Simulation summary

- the reactant complex of the gas-phase ligand exchange Ir(acac)(cod) + AlH3 → IrH(cod) + AlH2(acac), singlet; acac: acetylacetonate, cod: 1,5-cyclooctadiene: ωB97X-D3(BJ) entropy relative to the separated reactants at 298 K and 1 bar -152.2 J/(mol K), Ir–Al distance for the extra bond between the two reactants 2.65 Å, Ir–Al Mayer BO (additional inter-reactant bond) 0.48, sum of Hirshfeld charges on the atoms of the first reactant 0.33 e
- the product complex of the gas-phase ligand exchange IrF6 + Al(C2H5)3 → Ir(C2H5)F5 + Al(C2H5)2F, quartet: ωB97X-D3(BJ) entropy relative to the separated reactants at 298 K and 1 bar -135.9 J/(mol K), F–Al bond length for the shorter additional bond between the two reactants 1.76 Å, F-Al Mayer bond index for the shorter of the additional bonds between the reactant fragments 0.73, length of the longer additional bond between the reactants (F-Al) 1.92 Å, Mayer bond order of the longer additional F-Al bond between the two reactants 0.47, sum of Hirshfeld charges on the atoms of the first reactant -0.53 e
- reactant complex of the gas-phase oxidative addition Rh(C2H4)(acac) + H2O → RhH(C2H4)(acac)(OH), singlet; acac: acetylacetonate: ωB97X-D3(BJ) entropy relative to the separated reactants at 298 K and 1 bar -141.4 J/(mol K), sum of Hirshfeld charges on the atoms of the first reactant -0.18 e
- product complex of the gas-phase protolysis Pt(CH3)2(cod) + HCOOH → Pt(HCOO)(CH3)(cod) + CH4, singlet; cod: 1,5-cyclooctadiene: ωB97X-D3(BJ) entropy relative to the separated reactants at 298 K and 1 bar -136.3 J/(mol K), sum of Hirshfeld charges on the atoms of the first reactant 0.39 e
- product complex of the gas-phase ligand exchange BCl3 + Al(N(CH3)2)3 → BCl2N(CH3)2 + Al(N(CH3)2)2Cl, S = 0: ωB97X-D3(BJ) entropy relative to the separated reactants at 298 K and 1 bar -215.9 J/(mol K), B–N distance for the extra bond between the two reactants 1.61 Å, B–N Mayer BO (additional inter-reactant bond) 0.84, sum of Hirshfeld charges on the atoms of the first reactant -0.37 e
- intermediate in the gas-phase exchange of ligands between HfI4 and Al(CH3)3 to give Hf(CH3)I3 and Al(CH3)2I, spin singlet, original and newly formed bonds coexisting: ωB97X-D3(BJ) entropy relative to the separated reactants at 298 K and 1 bar -189.8 J/(mol K), Hf–Al distance for the extra bond between the two reactants 2.79 Å, Hf–Al Mayer BO (additional inter-reactant bond) 0.17, Hf–C distance for the extra bond between the two reactants 2.59 Å, Hf–C Mayer BO (additional inter-reactant bond) 0.40, sum of Hirshfeld charges on the atoms of the first reactant -0.07 e
- the reactant complex of the gas-phase protolysis Al(CH3CH(CH3)O)(CH3)2 + N2H4 → Al(NH2NH)(CH3)2 + CH3CH(CH3)OH, singlet: ωB97X-D3(BJ) entropy relative to the separated reactants at 298 K and 1 bar -184.9 J/(mol K), sum of Hirshfeld charges on the atoms of the first reactant -0.27 e
- reactant complex for gas-phase abstraction from RhCl(CO)2 by CH3 to give Rh(CO)2 and CH3Cl, doublet state: ωB97X-D3(BJ) entropy relative to the separated reactants at 298 K and 1 bar -139.0 J/(mol K), Rh–C distance for the extra bond between the two reactants 2.06 Å, Rh–C Mayer BO (additional inter-reactant bond) 1.04, sum of Hirshfeld charges on the atoms of the first reactant 0.14 e, sum of atomic spin populations over the first reactant 0.93